Calculated properties

hexagonal Co (space group P6₃/mmc), cleavage fracture on a (0001) plane decorated with Nb_Co substitutional defects, Nb areal density 4.78 nm⁻², i.e. 1 per 4 in-plane primitive cells, uncharged cell, interlayer spacing 1.98 Å at the cut by PBEsol -> largest atomic magnetic moment (at a rigid opening of 0.25 Å) 1.70 μB, largest atomic magnetic moment (at a rigid opening of 0.45 Å) 1.75 μB, largest atomic magnetic moment (at a rigid opening of 0.56 Å) 1.77 μB, largest atomic magnetic moment (at a rigid opening of 0.65 Å) 1.78 μB, largest atomic magnetic moment (at a rigid opening of 0.9 Å) 1.79 μB, largest atomic magnetic moment (at a rigid opening of 1.4 Å) 1.80 μB
Rh (space group Fm-3m), free-standing 0.67 nm thick (110) film, 5 atomic layers, with 9.8 H atoms/nm² adsorbed in an ordered layer on the top face by r²SCAN (remark: magnetic here, unlike the bulk, perhaps spuriously; functionals differ widely on its moments) -> largest atomic magnetic moment 0.70 μB, lowest atomic magnetic moment (negative if opposed to the largest) -0.01 μB, net sum of the atomic magnetic moments (per 6-atom cell) 1.14 μB
tetragonal NbAs (space group I4₁md), isolated 0.59 nm thick (001) slab, asymmetric slab of 4 atomic layers, ordered F adlayer (8.3 atoms/nm²) on the Nb-terminated top surface by r²SCAN (remark: magnetic here, unlike the bulk, perhaps spuriously; functionals differ widely on its moments) -> largest atomic magnetic moment 0.64 μB, lowest atomic magnetic moment (negative if opposed to the largest) -0.04 μB, net sum of the atomic magnetic moments (per 5-atom cell) 0.64 μB
TiAl (space group P4/mmm), cleavage on the (001) plane, L10 structure, cut between atomic planes 2.03 Å apart, with Ti outermost on one side and Al on the other by r²SCAN (remark: r2SCAN probably overstates the clean faces' magnetism) -> largest atomic magnetic moment (at a rigid opening of 2.6 Å) 0.79 μB, largest atomic magnetic moment (at a rigid opening of 3.6 Å) 0.87 μB, largest atomic magnetic moment (rigidly separated, far apart) 0.87 μB
cubic AlCo (space group Pm3̄m), isolated [111] wire in vacuum, 1.26 nm in diameter,, Al₂₇Co₂₇ per period, 54 atoms in total by PBEsol (remark: functionals differ widely on its moments) -> largest atomic magnetic moment 0.59 μB, lowest atomic magnetic moment (negative if opposed to the largest) -0.01 μB, net sum of the atomic magnetic moments (per 54-atom cell) 7.98 μB
CoSi (space group P213), free-standing 1.1 nm thick (100) film, 20 atomic layers, both faces Co/Si-terminated and cut 0.87 Å above the next Co/Si layer by PBEsol on rescaled r²SCAN geometries (remark: functionals differ widely on its moments) -> largest atomic magnetic moment 0.00 μB
cubic AlRu (space group Pm3̄m), isolated 0.45 nm thick (100) slab, 3-layer slab, Al-terminated on both sides by PBEsol on rescaled r²SCAN geometries -> largest atomic magnetic moment 0.09 μB, lowest atomic magnetic moment (negative if opposed to the largest) 0.02 μB, net sum of the atomic magnetic moments (per 3-atom cell) 0.13 μB
hexagonal MoP (space group P6̄m2), isolated [0001] wire in vacuum, 0.76 nm in diameter,, Mo₅P₅ per period, 10 atoms in total by PBEsol on rescaled r²SCAN geometries (remark: functionals differ widely on its moments) -> largest atomic magnetic moment 0.08 μB, lowest atomic magnetic moment (negative if opposed to the largest) 0.00 μB, net sum of the atomic magnetic moments (per 10-atom cell) 0.14 μB
tetragonal TaAs (space group I4₁md), isolated 1.17 nm thick (001) slab, asymmetric slab of 8 atomic layers, Ta-terminated top surface by PBEsol on rescaled r²SCAN geometries (remark: a lower magnetic state may have been missed) -> largest atomic magnetic moment 0.51 μB, lowest atomic magnetic moment (negative if opposed to the largest) 0.00 μB, net sum of the atomic magnetic moments (per 8-atom cell) 0.53 μB
hexagonal VSi₂ (space group P6₂22), isolated [21̄1̄0] wire in vacuum, 0.46 nm in diameter,, V₂Si₄ per period, 6 atoms in total by RPBE on rescaled r²SCAN geometries (remark: its moments gain little, and may vanish with more k-points) -> largest atomic magnetic moment 1.45 μB, lowest atomic magnetic moment (negative if opposed to the largest) -1.45 μB, net sum of the atomic magnetic moments (per 6-atom cell) 0.00 μB
cubic AlIr (space group Pm3̄m), isolated 1.95 nm thick (100) slab, 13-layer slab, Al-terminated on both sides by RPBE on rescaled r²SCAN geometries (remark: the relaxation wasn't fully converged) -> largest atomic magnetic moment 0.16 μB, lowest atomic magnetic moment (negative if opposed to the largest) 0.00 μB, net sum of the atomic magnetic moments (per 13-atom cell) 0.66 μB
Pt (space group Fm-3m), free-standing 0.58 nm diameter [111] nanowire, 12 atoms per repeat by RPBE on rescaled PBEsol geometries (remark: its moments gain little, and may vanish with more k-points) -> largest atomic magnetic moment 0.57 μB, lowest atomic magnetic moment (negative if opposed to the largest) 0.52 μB, net sum of the atomic magnetic moments (per 12-atom cell) 6.57 μB